Computed values

Calculations on Sn on the Mo site in 2H-MoS2 in P63/mmc with DD-RSH-CAM yield a highest thermodynamically stable charge state of 0.00 e and a minimum stable charge q_min of -2 e.
With r²SCAN+rVV10, we obtain for W on Ga's site in zinc-blende GaSb in F-43m (remark: this charge state isn't settled) a Q_Bader(W), q = 0 of 0.48 e and a Q_Bader(W), q = -1 of 0.39 e.
Calculations on the 12 O atoms (those within 4 Å of the defect) at an O vacancy holding one H (charge +1; as H on metal; the missing O was bonded to 2 Ga and 1 Zn; nearest metals Ga at 1.8 Å, Zn at 2.0 Å, Ga at 2.8 Å, In at 2.9 Å and In at 3.4 Å) in amorphous InGaZnO4 with DFT (r2SCAN) (remark: not checked against measurements; a learned potential made the glass; includes a lasting rearrangement of the glass; without the cell's charged background, about 0.2 eV higher per unit of positive charge) yield a mean initial-state O 1s core-level shift (CLS) in binding energy vs. the same atoms without the defect of 0.03 eV.
Calculations on adsorbed C2 on Si-terminated NiSi2(111) with rev-vdW-DF2 yield a net adsorbate charge (Bader partitioning of the electron density) of -1.60 e, an adsorption-induced work function shift Δφ for a surface area of 1.15 nm² per adsorbate of 0.12 eV and a maximum harmonic vibrational wavenumber of the adsorbate of 1758 cm^-1.
With B2GP-PLYP-D3(BJ)//ωB97X-D3(BJ), we obtain for the gas-phase ion-pair formation e⁻ + TiMeCl3 → TiCl3⁻ + CH3⁺ + e⁻ (remark: not checked against measurements) a 0 K thermochemical limit for the reaction of 10.09 eV.
Calculations on GeH4 (solid) (crystal of discrete molecules, P212121, 4 f.u. per primitive cell) with PBE0-D4//rev-vdW-DF2 (remark: the same calculation in rev-vdW-DF2 missed its lab check on differences between like compounds; melting and decomposition are ignored) yield a decadic logarithm of the saturation pressure p_sat in Pa at -175 °C of 0.7, a decadic logarithm of the saturation pressure p_sat in Pa at -125 °C of 4.3, a decadic logarithm of the saturation pressure p_sat in Pa at 25 °C of 7.6 and a subl. temp. (VP = 1 mmHg) of 113 K.
Calculations on the fourth transition state in the aqueous cleavage of the Si-O bond of SiF3-OSi(NH2)3 (a cluster model of silicon oxynitride) by acid hydrolysis with H3O⁺ (3 further explicit waters, etchant at 1 mol/L, associative path; at this point: Si-O breaks) with ωB97M-V/SMD//B3LYP-D4 yield a bond order (Wiberg) of the Si–O linkage to the departing fragment of 0.24, a q_IAO(central Si) of 2.05 e and an intrinsic atomic orbital (IAO) charge of the departing oxygen of -0.87 e.
Calculations on 2H-WSe2 (P63/mmc) containing 2.0×10²¹ cm⁻³ substitutional As_Se defects (6.25% of Se sites) (undoped r2SCAN+rVV10 cell shape and volume, layered bulk with periodically placed neutral dopants) with r²SCAN+rVV10 (remark: not checked against measurements; rough, as the carriers share unlike valleys) yield a mean lattice strain Δa/a on cell relaxation of -0.232 %, a lattice strain parallel to c on releasing the cell constraint of -1.185 %, a lattice strain ε⊥c for an unconstrained cell of 0.245 %, a linear lattice strain per unit dopant concentration of -1.15 Å³ and a computed Eg(strained) − Eg(unstrained) for the dopant-induced lattice strain alone of -0.059 eV.
Calculations on an In atom (bonded to 6 O; 3.74 Å from the defect) at interstitial H (charge +1; as a hydroxyl; nearest metals Zn at 2.5 Å, Zn at 2.5 Å, Zn at 2.5 Å, Zn at 2.6 Å and Zn at 2.7 Å) in amorphous In-Zn mixed oxide with a molar In-to-Zn ratio of 1:3 with DFT (r2SCAN) (remark: not checked against measurements; a learned potential made the glass; without the cell's charged background, about 0.2 eV higher per unit of positive charge; with the core hole its sign may differ) yield an initial-state contribution to the In 1s binding energy shift from the average over In atoms in the defect-free film of 0.15 eV and an initial-state In 1s core-level binding energy shift relative to the same atom in the defect-free structure of 0.09 eV.
Calculations on a random O atom in a-InGaZnO (In:Ga:Zn = 1:2:1) (undefected) with LAK with a full core hole on r²SCAN geometries (remark: such values missed their lab check; a learned potential made the glass) yield a mean O K-edge absorption onset over the 4 sites bonded to 2 In, 1 Ga and 1 Zn (cross-section threshold 0.25 Mb, 1 eV broadening, calibrated to the measured ZnO peak) of 532.19 eV, an O K-edge XANES onset at 0.25 Mb (mean of the 5 sites with 1 In and 2 Ga nearest neighbours, broadened by 1 eV, energy scale aligned to the measured ZnO peak) of 532.49 eV, a mean O K-edge absorption onset over the 3 sites bonded to 1 In, 2 Ga and 1 Zn (cross-section threshold 0.25 Mb, 1 eV broadening, calibrated to the measured ZnO peak) of 532.79 eV, a mean O K-edge absorption onset over the 3 sites bonded to 1 In, 1 Ga and 1 Zn (cross-section threshold 0.25 Mb, 1 eV broadening, calibrated to the measured ZnO peak) of 531.81 eV, a center of gravity of the O K-edge absorption from 528 to 548 eV (mean of 32 sites, 1 eV broadening, energy scale calibrated to the measured ZnO peak) of 538.57 eV and an O K-edge absorption centroid (528–548 eV, 1 eV broadening, calibrated to the measured ZnO peak, minimum over 32 sites) of 538.04 eV.
With DFT (LDA), we obtain for cation-deficient wurtzite Al0.75Sc0.25N with 4.17% of cation sites vacant to compensate Ge on 12.5% of cation sites (fully relaxed, single Al28Sc12Ge6N48 SQS, single domain) (remark: the same calculation in r2SCAN+rVV10 missed its lab check) a piezoelectric modulus d33 of 15.7 pm/V, a piezoelectric modulus d31 of -5.2 pm/V, a piezoelectric modulus d15 of -3.3 pm/V and an effective piezoelectric coefficient d33,f of a clamped film along c of 10.45 pm/V.
With r²SCAN-D4//ωB97X-D3(BJ), we obtain for the H⁻ + Si(NH2)⁺ ion-pair channel of gas-phase SiH(NH2) under electron impact (remark: not checked against measurements) a 0 K thermochemical limit for the reaction of 9.40 eV.
With DFT (PBEsol), we obtain for Sn on the Ge site in argutite (GeO2) (neutral charge state) a tin–oxygen distance for the 4 closest oxygen neighbors of 2.01 Å, a Sn–O stretching force constant for the 4 nearest O neighbors of 11.5 eV/Å², a 5th to 6th shortest Sn–O interatomic distance of 2.02 Å and a k_stretch(Sn–O) for the 5th–6th nearest O of 10.3 eV/Å².
With ωB97M-V//ωB97X-D3(BJ), we obtain for gas-phase bond cleavage in IrF4⁻ yielding IrF3 + F⁻ (remark: not checked against measurements) a dissociation energy D_0 of 4.74 eV.
With RPBE//rev-vdW-DF2, we obtain for the reaction H2* + Cl* → HCl* + H* on Rh(111) precovered with 6.0 I per nm² (1.01 nm² cell) (remark: not checked against measurements) a ΔE_rxn (species adsorbed separately) of -0.01 eV.
Calculations on the reaction Si-CH3 + HF → Si-F + CH4 of one molecule with one Si-CH3 bond in hydrogenated amorphous silicon carbon nitride (SiCN:H) with 39 at.% H (model composition Si36N22C28H54) (one representative site, d(Si–C) = 1.86 Å, attacked Si bound to 3 N + 1 C, leaving C to 3 H + 1 Si, ∠Si–C–X = 109°, 112°, 113°) with r²SCAN+rVV10 (remark: barely checked against measurements; the glass is a bond-switching model; probably about 0.2 eV too low, to judge by coupled cluster on molecules) yield a barrier height ΔE‡ relative to the infinitely separated molecule and glass of 1.33 eV and a ΔE‡ relative to the molecule's lowest minimum beside the bond of 1.85 eV.
Calculations on the reaction H* + H* → H2(g) (recombinative desorption) at the two atoms of one dimer (Si-H and Si-H) on otherwise clean Si(001)-2×1, with one Sn atom in the nearest like top site that isn't bonded to the site (2.36 nm² cell) with r²SCAN+rVV10 yield a d(H–H) at the TS (bond formed) of 0.99 Å, a TS bond length of the shorter of the two Si–H bonds that are cleaved of 1.67 Å, a TS bond length of the longer of the two Si–H bonds that are cleaved of 2.02 Å and a lower bound on the TS imaginary frequency of 907 cm^-1.
With PBE0-D3(BJ)/SMD//B3LYP-D4 with no outer waters and a literature proton hydration energy, we obtain for the aqueous equilibrium [MoO2(OH)(H2O)3]⁺ ⇌ [MoO2(OH)2(H2O)] + H2O + H⁺ (remark: the same calculation in ωB97M-V/SMD missed its lab check; the method's mean absolute error on like measurements is 4.1 log units) an acidity constant pK_a at 25 °C of -5.7.
With LAK ΔSCF on r²SCAN geometries, we obtain for an O atom (neighbours Ga at 1.84 Å (which has 4 O), Zn at 1.87 Å (3 O), Zn at 1.94 Å (4 O); 2.41 Å from the defect) at an O vacancy (charge +2; the missing O was bonded to 1 Ga and 3 Zn; nearest metals Zn at 2.1 Å, Zn at 2.2 Å, Zn at 2.3 Å, Ga at 2.4 Å and Zn at 3.5 Å) in amorphous Ga-Zn mixed oxide with a molar Ga-to-Zn ratio of 1:5 (remark: not checked against measurements; a learned potential made the glass; includes a lasting rearrangement of the glass; without the cell's charged background, about 0.2 eV higher per unit of positive charge) an EB(O 1s) − ⟨EB(O 1s, defect-free film)⟩ of 0.44 eV.
Calculations on hydrogen at an interstitial site near the interface of nitrided SiO2 with the polar basal faces of 4H-SiC (nitrided SiO2/4H-SiC(0001) interface 1 (Si face), 3.5 Å into the a-SiO2, bound to 1 O in the +1 charge state and 1 Si in the -1 state) with hybrid DFT (HSE06) (remark: one site in one model) yield a M_tot (spin) for charge state 0 of 1 Bohr magnetons, an atomic charge of H in the intrinsic atomic orbital basis, charge state 0 of 0.00 e and a largest atomic Hirshfeld spin population, on H, charge state 0 of 0.86 Bohr magnetons.
Calculations on the reaction H(g) + Cl* → HCl(g) (abstraction by a radical) at a surface Si atom on otherwise H-covered 4H-SiC(11-20) (a neighbouring C bears H, 1.07 nm² cell) with transition-state theory on RPBE//r²SCAN+rVV10 (remark: r2SCAN+rVV10 missed its lab check on barriers) yield a lg(r/s⁻¹) per free surface site, gas → TS, 1 Torr, 1100 °C of 4.2, a lg(r/s⁻¹) per free surface site, gas → TS, 1 Torr, 1350 °C of 4.4 and a lg(r/s⁻¹) per free surface site, gas → TS, 1 Torr, 1600 °C of 4.6.
Calculations on Ti(OiPr)4 adsorbed on bare α-Al2O3(0001) (molecular adsorption, coverage 0.73 nm⁻²) with r²SCAN+rVV10 yield a surface preparation energy (distortion to the adsorption geometry) of 1.63 eV, an E_def(adsorbate) of 3.86 eV, an interaction energy of the deformed adsorbate and surface of -10.79 eV and an E_ads,nl (nonlocal dispersion part of the adsorption energy) of -1.14 eV.
With DFT (r2SCAN), we obtain for a Zn atom (bonded to 4 O; 3.21 Å from the defect) at an O vacancy (charge 0; the missing O was bonded to 1 In, 1 Ga and 2 Zn; nearest metals Ga at 1.7 Å, In at 1.9 Å, Zn at 2.0 Å, Zn at 2.6 Å and Ga at 2.8 Å) in a-InGaZnO (In:Ga:Zn = 2:1:3) (remark: such values missed their lab check; a learned potential made the glass; it may ionize in a larger cell) a ⁶⁷Zn quadrupole coupling C_Q (eQV_zz/h) of 18.1 MHz and a quadrupolar asymmetry of 0.20.
With RPBE, we obtain for hcp-Ru STGB (20-21)[1-210] with H solute (solute concentration at the boundary of 1 atom/0.72 nm²) (remark: the same calculation in r2SCAN missed its lab check) a minimum segregation energy over all sites, relative to an interstitial site in bulk Ru (negative if bound) of -0.23 eV.
With rev-vdW-DF2//r²SCAN+rVV10, we obtain for Mo(CO)6 adsorbed on a full inhibitor layer of 1-hexyne (bound by BuCCH → C6H9* + ½ H2; 5.9 per nm²) on bare Mo(110) (1.54 nm² cell) (remark: not checked against measurements) an E_ads of the molecule (negative = bound) of -0.27 eV.
Calculations on silver as a solute on the (111) face of Ni in Fm-3m ((557) vicinal, no reconstruction, ⟨110⟩/{100} steps, terrace width 12.0 Å, Ag–Ag separation 7.3 Å parallel to the step, energy zero: Ag_Ni in the surface layer at mid-terrace) with r²SCAN+rVV10 on rescaled PBEsol geometries (remark: not checked against measurements) yield a site energy for substitution of a step-edge Ni atom of -0.43 eV, a site energy of the solute embedded in the lower terrace in place of a top-layer nickel atom at the step foot of 0.19 eV, a site energy E_site as an adatom attached to the step edge (bulk reference for the extra host Ni atom) of -0.43 eV and an E_site (solute adatom on the terrace, μ_Ni = E_bulk per atom) of 0.17 eV.
Calculations on gaseous BeBr⁺ (singlet, cation of: beryllium monobromide) with ωB97X-D3(BJ) yield a zero-point energy EZP of 0.054 eV and a harmonic wavenumber (ωe) of 867 cm^-1.
With transition-state theory on r²SCAN+rVV10, we obtain for the reaction Si-C + NH3 → Si-NH2 + H-C of one molecule with one Si-C bond in SiOCN (amorphous, 11 at% H, model formula Si40O40N18C10H14) (Si–C scission at a site chosen as representative, 1.86 Å bond, target Si bound to 2 O, 1 N and 1 C, leaving-group C to 2 H and 2 Si at 109°, 110° and 112° to the cleaved bond) (remark: not checked against measurements; the glass is a bond-switching model; no tunnelling or back reaction) a log₁₀ A (pre-exponential factor A in s⁻¹, with zero-point correction, 25 °C) of 13.9, a log10(k/s⁻¹) at 400 °C, with the molecule already next to the bond of -6.1, a common logarithm of the rate per bond in s⁻¹ at sorption equilibrium with 1 bar of gas at 400 °C of -9.4, a log₁₀ A (pre-exponential factor A in s⁻¹, with zero-point correction, 400 °C) of 12.7, a log10(k/s⁻¹) at 900 °C, with the molecule already next to the bond of 1.6 and a common logarithm of the rate per bond in s⁻¹ at sorption equilibrium with 1 bar of gas at 900 °C of -3.1.
With one-shot HSE06 on r²SCAN+rVV10 orbitals and geometries, we obtain for a free-standing fluorite (Fm-3m) CeO2(111) slab with 5 cation layers (3 H2O adsorbed on each surface per 51 Å² cell) (remark: the same calculation in r2SCAN+rVV10 missed its lab check) an E_surf (mean of both faces, relative to the crystal and free H2O at 0 K) of 0.24 J/m² and a mean H2O uptake energy per molecule, relative to the adsorbate-free film (negative if downhill) of -0.595 eV.
Calculations on the reaction Be (adatom) + Ga (top layer) → Be (top layer) + Ga (adatom) (incorporation of an adatom) on clean GaN(10-10) (1.32 nm² cell) with r²SCAN+rVV10 yield a Bader charge of the Be atom (as an adatom) of 1.33 e and a Bader charge of the Be atom (in the top layer) of 1.73 e.
With DFT (PBEsol), we obtain for the band of the scissor of CH2 bonded to C and N (mixed with the antisymmetric deformation of CH3 bonded to C; antisymmetric deformation of CH3 bonded to N; 3 modes per cell) at the reacting site after the step O-H* + Hf(NEtMe)4 → O-Hf(NEtMe)3* + HNEtMe on Ge(100)-(2×1), with one OH and one H on each dimer, and every OH on the same side of the row (1.3 nm² cell) (remark: not checked against measurements; the product may have lower forms) an IR band intensity per simulation cell (electric field along the surface normal) of 0.6 km/mol.
With CCSD(T)//ωB97X-D3(BJ), we obtain for the gas-phase dissociative ionization e⁻ + BMe(OiPr) → BMe + OiPr⁺ (rearranged) + 2 e⁻ (remark: not checked against measurements) a 0 K thermochemical limit for the reaction of 10.35 eV.